With MACE-MPA-0 (machine-learned potential), we obtain for Sc$_{2}$Ag$_{5}$Al (R$\bar{3}$m) ([11$\bar{2}$0] axis strained uniaxially by -3%) an energy relative to the unstrained cell of 1.131 meV/atom and a uniaxial stress, positive in tension of -0.630 GPa.
Calculations on Ba$_{3}$ZrTi$_{2}$O$_{9}$ (P4mm) (+2% biaxial strain parallel to (001), zero out-of-plane strain) with SCAN yield an energy relative to the unstrained cell of 12.84 meV/atom and a mean in-plane stress, positive in tension of 7.582 GPa.
Calculations on Ti$_{3}$HfCN$_{3}$ (Amm2) ((100) biaxial strain, ε = +2.25%) with GFN1-xTB (tight binding) yield an energy relative to the unstrained cell of 12.23 meV/atom and a mean in-plane stress, positive in tension of 8.451 GPa.
With DFT-PBEsol, we obtain for half-Heusler LuNiBi (F$\bar{4}$3m) ((001) biaxial strain, ε = -0.5%) an energy relative to the unstrained cell of 0.875 meV/atom and a mean in-plane stress, positive in tension of -1.086 GPa.
Calculations on Si$_{4}$C$_{3}$Ge (Cm) (under +1.2% shear between [100] and [010]) with PET-OMat-S (machine-learned potential) yield an energy relative to the unstrained cell of 0.617 meV/atom and a shear stress of 1.233 GPa.
With Stillinger-Weber (force field), we obtain for Cd5Zn3SSe7 (R3m) (-1.2% biaxial strain in the (0001) plane) an energy relative to the unstrained cell of 3.006 meV/atom and a mean in-plane stress, positive in tension of -1.599 GPa.
With PET-MAD-S 1.6 (machine-learned potential), we obtain for LaB12Pb (P4/mmm) (+2% biaxial strain in the (001) plane, other dimensions held) an energy relative to the unstrained cell of 10.34 meV/atom and a mean in-plane stress, positive in tension of 7.744 GPa.
Calculations on rock-salt TaC (Fm-3m) (+1.5% uniaxial strain along [111], other dimensions held) with LAK (remark: doubtful: it includes the strain energy of another functional's geometry) yield an energy relative to the unstrained cell of -7.663 meV/atom.
Calculations on ordered Mg$_{0.25}$Cd$_{0.25}$Zn$_{0.5}$S (P3m1) (uniaxial ε_[0001] = +3%, ε$_{⊥}$ = 0) with MACE-MPA-0 (machine-learned potential) yield an energy relative to the unstrained cell of 6.773 meV/atom and a uniaxial stress, positive in tension of 3.168 GPa.
With WC, we obtain for ordered Sc$_{0.5}$Al$_{0.5}$N (P4/mmm) ((001) biaxial strain, ε = +1%) an energy relative to the unstrained cell of 2.616 meV/atom and a mean in-plane stress, positive in tension of 4.276 GPa.
Calculations on KLaZr$_{2}$O$_{6}$ (Pmma) ((001) biaxial strain, ε = +1.5%) with DFT-PBE yield an energy relative to the unstrained cell of 4.941 meV/atom and a mean in-plane stress, positive in tension of 3.885 GPa.
With PET-OMat-S (machine-learned potential), we obtain for HfMoSi$_{2}$C$_{4}$ (P3m1) ((0001) biaxial strain, ε = -2%) an energy relative to the unstrained cell of 11.74 meV/atom and a mean in-plane stress, positive in tension of -7.717 GPa.